(Y, Cl) co-doped rutile TiO$_{2}$ with 2 Y replacing Ti and 2 Cl replacing O in 8 formula units, lowest arrangement found, stress-free, space group Imma by r2SCAN+rVV10 (remark: not checked against measurements) -> share of Cl in the valence band edge 0.53, share of O in the valence band edge 0.42, share of Ti in the conduction band edge 0.89, share of O in the conduction band edge 0.09